First-principles data

Q: What does PBEsol give for Zr2TiHfO8 [C222]?
A: The mean bond length at the Ti site for 6-fold coordination is 1.978 angstrom.